[transition-state theory on optB88-vdW//r2SCAN+rVV10] amorphous Si3N4 surface with 4.3 NH2 nm⁻² and 4.3 NH nm⁻², reaction N-H* + HfCl4 → N-HfCl3* + HCl at a full inhibitor layer of 1,2-ethanedithiol (bound by ethanedithiol + NH2* → C2H5S2* + NH3; 3.4 per nm²), less one molecule per cell,, supercell area 1.16 nm², p_gas = 10 Pa (remark: not checked against measurements; a lower path may exist; an unconfirmed saddle; its edge-sharing tetrahedra may be unusually reactive; one patch of a glass that a learned potential made; the reference layer relaxed to a lower form; the slab has a lower form; with estimated vibrations): log10 of the rate constant of the reaction from the adsorbed state in s⁻¹ (250 °C) = -2.2
[HSE06 hybrid DFT] wurtzite ZnO [P63mc], N on O's site next to interstitial Zn, charge +2, spin 1/2, about C1 symmetry, nucleus: Zn with 3 O at 1.88 to 2.04 Å, 1 N at 2.04 Å and 1 Zn at 2.51 Å, 2.04 Å from the atom with the most spin: quadrupole coupling eQVzz/h of ⁶⁷Zn = -27.1 MHz, field-gradient asymmetry η = 0.42, net spin on the atom (in its Voronoi cell) = 0.010 electrons, net s spin on the atom (in its PAW sphere) = -0.004 electrons, net p spin on the atom (in its PAW sphere) = -0.001 electrons, net d spin on the atom (in its PAW sphere) = 0.013 electrons
[transition-state theory on r2SCAN+rVV10] a-SiO2 (4.1 OH/nm²), reaction O-H* + SiMe2(nOct)(NMe2) → O-SiMe2(nOct)* + HNMe2 (SiMe2(nOct)(NMe2) = (dimethylamino)dimethyl(octyl)silane), supercell area 2.90 nm², p_gas = 10 Pa (remark: this method missed its lab check on sticking probabilities; a lower path may exist; no saddle was found; one patch of a glass that a learned potential made; the slab has a lower form): log10 of the reaction probability per collision (250 °C) = -3.3
[optB88-vdW//rev-vdW-DF2] elementary step SiCl4* → SiCl3* + Cl* on the Si termination of tetragonal MoSi2(112) at 12.1 nm⁻² O precoverage, 1.24 nm² surface supercell (remark: the same calculation in rev-vdW-DF2 missed its lab check on clean surfaces' barriers; the surface itself rearranges; the layer rearranges into a lower form than its reference; the layer has a lower arrangement that the search missed; may include a further rebuilding of the surface): reverse activation barrier from the separately adsorbed products = 1.87 eV
[r2SCAN meta-GGA] low-density a-InGaZnO4 (4.75 g/cm³) with interstitial O, site hosting a peroxide anion at net defect charge 0, cation–O distances 1.91 Å (Ga) and 2.21 Å (In) for one atom, 2.06 Å (Zn) and 2.22 Å (In) for the other (remark: a learned potential made the glass; not checked against measurements, and a related check on crystals missed; one site in one model): transition level above valence band (0/-2) = 0.08 eV
[HISS] N_O in amorphous In-Zn oxide (In:Zn = 2:1), averaged across sites (remark: a learned potential made the glass; not checked against measurements, and a related check on crystals missed; the sites that gave a value needn't be typical): reaction energy of filling the O vacancy (negative if favourable) (from ½N2, charge 0 when empty and -1 when filled, Fermi level at the conduction band minimum) = 0.70 eV
[HSE06 hybrid DFT] GaN (gallium nitride), nitrogen self-interstitial (N_i), ground-state structure at each charge state q (remark: not checked against measurements): lowest principal value of the elastic dipole (positive if it expands the crystal) (charge -1, Fermi level at the valence band top) = 10.9 eV, middle principal value of the elastic dipole (positive if it expands the crystal) (charge -1, Fermi level at the valence band top) = 12.1 eV, highest principal value of the elastic dipole (positive if it expands the crystal) (charge -1, Fermi level at the valence band top) = 23.3 eV
[PBEsol ΔSCF on r2SCAN+rVV10 geometries] hydroxylated α-Al2O3(0001) surface with 15.3 bridging OH groups per nm², surface O atom (bonded to H and Al, and to Al of the adsorbate; donating 2 H bonds to O; 0.3 Å above the adsorbate-free surface's top heavy atom) beside intact adsorbed AlCl3, surface concentration Γ = 0.73 nm⁻² (remark: its lab check passed, but had no case like this): core-level O 1s binding energy (from the vacuum level of the adsorbate-free surface, calibrated to one measured line) = 536.71 eV, core-level O 1s binding-energy shift (relative to the substrate's own line) = 2.37 eV
[transition-state theory on optB88-vdW//r2SCAN+rVV10] bare Cu(111), reaction RuO4 → RuO3* + O* at a full inhibitor layer of methanethiol (bound by MeSH → CH3S* + ½ H2; 6.1 per nm²), less one molecule per cell,, 1.48 nm² cell, gas at 10 Pa (remark: not checked against measurements; an unconfirmed saddle; the inhibitors move aside, over an unknown barrier; the product can fall back, so it assumes a further step that takes 1 s; with estimated vibrations): log10 of the net rate per site in s⁻¹, ignoring competing reactions (150 °C) = -11.0, log10 of the net rate per site in s⁻¹, ignoring competing reactions (250 °C) = -8.8, log10 of the net rate per site in s⁻¹, ignoring competing reactions (350 °C) = -7.2
[HSE06 hybrid DFT] YAG (YAG), antimony substitutional on yttrium (SbY), chemical potentials referenced to the elemental phases (remark: a hybrid suits this metal reservoir poorly; not checked against measurements): formation energy with Fermi level in mid gap = 7.82 eV, most stable charge with Fermi level in mid gap = 0.00 e, formation energy with Fermi level at valence band top (charge +2) = 3.19 eV, formation energy with Fermi level at valence band top (charge 0) = 7.82 eV
[TASK] H interstitial near the Al2O3/GaN(0001) interface, Ga-polar (0001) GaN/Al2O3 interface #1, site 1.3 Å into GaN, 1-fold coordinated to N at q = +1, 1-fold to Ga at q = -1 (remark: one site in one model; the H stays a proton, with its electrons on the stack's own atoms; its depth differs with its charge; the same calculation in HSE06 missed its lab check): effective correlation energy U (charge 0) = -0.99 eV
[LAK on r2SCAN geometries] amorphous In-Ga-Zn oxide (In:Ga:Zn = 1:1:4), O atom (bonded to 1 Ga and 3 Zn; 3.42 Å from the defect) at an O vacancy holding one H (charge +1; as H on metal; the missing O was bonded to 1 Ga and 2 Zn; nearest metals Ga at 1.7 Å, Zn at 1.9 Å, Zn at 2.9 Å, Ga at 3.4 Å and Zn at 3.4 Å) (remark: such values missed their lab check; a learned potential made the glass): quadrupole coupling C_Q of ¹⁷O = 3.44 MHz
[transition-state theory on r2SCAN+rVV10] chlorine-passivated germanium (110) surface, reaction SiH4(g) + Cl* → H* + SiH3Cl(g) (exchange with a surface group; the two bonds swap partners) at a surface Ge atom, surface cell area 1.36 nm² (remark: not checked against measurements; includes the strain of a crowded layer): log10 of the rate of crossing the barrier in s⁻¹ (from the gas at 1 Torr, per free site, 300 °C) = -12.3, log10 of the rate of crossing the barrier in s⁻¹ (from the gas at 1 Torr, per free site, 400 °C) = -10.1, log10 of the rate of crossing the barrier in s⁻¹ (from the gas at 1 Torr, per free site, 500 °C) = -8.4, log10 of the rate constant of crossing the barrier in s⁻¹ (from the adsorbed state, 300 °C) = -5.7
[HSE06 hybrid DFT] monoclinic zirconia, copper substitutional on zirconium (CuZr), charge +2, spin 3/2, about C1 symmetry, nucleus: O with 2 Zr at 2.08 to 2.11 Å and 1 O at 2.28 Å, 2.73 Å from the atom with the most spin (remark: a lower, rearranged state exists; the ground state is unsure): net p spin on the atom (in its PAW sphere) = 0.605 electrons
[DFT (PBEsol)] IrZr2 [I4/mcm], crystal structure from r2SCAN (remark: the lattice has imaginary phonons at 295 K in one or more functionals): mean Fermi velocity = 3.04 ×10⁵ m/s
[r2SCAN ΔSCF] monoclinic hafnium oxide, carbon–nitrogen complex (CO–NO), charge +3, on the O site with 3 Hf at 2.04 to 2.14 Å, atom: Hf with 5 O at 2.00 to 2.11 Å, 1 N at 2.33 Å and 1 C at 2.47 Å, 2.3 Å from the defect (remark: such values missed their lab check, which had only other elements; the frozen core may make Hf's shifts 10 to 20% too large): core-level Hf 4f binding-energy shift (relative to the perfect crystal) = 0.96 eV, initial-state part of the Hf 4f shift (relative to the perfect crystal) = 0.99 eV, final-state (screening) part of the Hf 4f shift (relative to the perfect crystal) = -0.03 eV
[r2SCAN-D4//ωB97X-D3(BJ)] gas-phase ligand exchange Ta((CH3)3CN)(N(CH3)2)3 + AlH3 → TaH((CH3)3CN)(N(CH3)2)2 + AlH2(N(CH3)2) (remark: not checked against measurements): transition-state enthalpy at 298 K (relative to the separated reactants, singlet path, step 2 of 2) = -120.7 kJ/mol
[LAK ΔSCF on r2SCAN geometries] amorphous In-Ga-Zn-O (In:Ga:Zn = 5:1:6), In atom (neighbours O at 2.09, 2.10, 2.15, 2.17 and 2.27 Å; H at 2.13 Å; nearest metal Ga at 3.02 Å; 2.13 Å from the defect) at interstitial H (charge -1; as H on metal; nearest metals In at 2.1 Å, In at 2.2 Å, In at 2.2 Å, In at 2.9 Å and Zn at 2.9 Å) (remark: not checked against measurements; a learned potential made the glass; usually not the lowest form at this charge; without the cell's charged background, about 0.2 eV higher per unit of positive charge): core-level In 3d binding-energy shift (relative to its element's mean in the defect-free film) = -0.11 eV
[ωB97M-V//ωB97X-D3(BJ)] gaseous ZrOBr2, name: dibromooxozirconium: change in the cation's energy on relaxing from the neutral's geometry = -0.87 eV, change in the anion's energy on relaxing from the neutral's geometry = -0.16 eV
[binary-encounter-Bethe (BEB) theory on Hartree-Fock orbitals with an ωB97M-V threshold] gaseous SiMe2(iPr), name: isopropyldimethylsilicon (remark: not checked against measurements): total electron-impact ionization cross section at 50 eV = 16.8 Å², total electron-impact ionization cross section at 70 eV = 17.6 Å², total electron-impact ionization cross section at 100 eV = 16.9 Å², total electron-impact ionization cross section at 200 eV = 13.1 Å², total electron-impact ionization cross section at 500 eV = 7.53 Å², total electron-impact ionization cross section at 1000 eV = 4.53 Å²
[r2SCAN ΔSCF on r2SCAN+rVV10 geometries] TiN(111) covered by 2/3 ML O + 1/3 ML OH, both on the N sites that continue the bulk lattice, C atom (in C4H8O; bonded to 3 H and C) of reacted butanal (turned into C4H9O2 (with OH from the slab, on Ti)), surface concentration Γ = 1.08 nm⁻² (remark: not checked against measurements; an idealized termination; other products may be lower): initial-state part of the C 1s shift (relative to C bonded to 3 H and C in gaseous butanal, after adding the adsorbate-free surface's work function) = -0.56 eV
[transition-state theory on optB88-vdW//r2SCAN+rVV10] bare W(110), H2 adsorbed on a full inhibitor layer of butanethiol (bound by BuSH → C4H9* + S* + ½ H2; 2.7 per nm²), 1.48 nm² cell (remark: r2SCAN+rVV10 missed its lab check on layers' densities and losses): Arrhenius activation energy of molecular desorption (250 °C) = 0.02 eV, log10 of the rate constant of molecular desorption in s⁻¹ (150 °C) = 11.9, log10 of the rate constant of molecular desorption in s⁻¹ (250 °C) = 11.9, log10 of the rate constant of molecular desorption in s⁻¹ (350 °C) = 12.0, log10 of the rate constant of molecular desorption in s⁻¹ (450 °C) = 12.0
[optB88-vdW//rev-vdW-DF2] NiF3 [R-3] (remark: open d shells are described poorly without a U; only collinear orders in a small cell were searched): net magnetic moment per formula unit = 1 μB, largest atomic moment = 1.34 μB
[HSE06 at r2SCAN's lattice] Si (silicon), nitrogen–sulfur complex (NSi–SSi), charge state 0, C_3v symmetry: mean distance from N to 3 Si neighbours (for the defect's N, 64-site cell, one k-point) = 1.829 Å, mean distance from S to 3 Si neighbours (for the defect's S, 64-site cell, one k-point) = 2.312 Å